α-cristobalite GeO2 [P41212] | r²SCAN | bulk modulus B0: 20 GPa [measured: GeO2 (rutile, P42/mnm): bulk modulus 265 GPa]
GaCaAs [Pnma] | r²SCAN | bulk modulus B0: 51 GPa
SrCa2(PO4)2 [R-3m] | r²SCAN | bulk modulus B0: 106 GPa
V₃Cs₂O₈ [P4bm] | r2SCAN+U | bulk modulus B0: 43 GPa
CoH6C4O6 [P21/c] | r2SCAN+rVV10 | bulk modulus B0: 15 GPa
CdBi₂O₅ [Pbca] | r²SCAN | bulk modulus B0: 94 GPa
Mn₂ScB₂ [I4/mmm] | r²SCAN | bulk modulus B0: 144 GPa
Rh₃NiLa₄ [Pmm2] | r²SCAN | bulk modulus B0: 73 GPa
ordered CdSnAs₀.₅P₁.₅ [C2] | r²SCAN | bulk modulus B0: 62 GPa
MgAl2Te4 [I-4] | r²SCAN | bulk modulus B0: 30 GPa
CaMg3(CO3)4 [R32] | r2SCAN+rVV10 | bulk modulus B0: 114 GPa
Sb(SH)S [Pnma] | r2SCAN+rVV10 | bulk modulus B0: 23 GPa
Co2ZnSi [Fm-3m] | r²SCAN | bulk modulus B0: 214 GPa
Al₆C₃N₂ [R3̄m] | r²SCAN | bulk modulus B0: 178 GPa
half-Heusler CuMgSb [F4̄3m] | r2SCAN+rVV10 | bulk modulus B0: 78 GPa
Ga₂Mn₃Tm₃Si [P6̄2m] | r²SCAN | bulk modulus B0: 81 GPa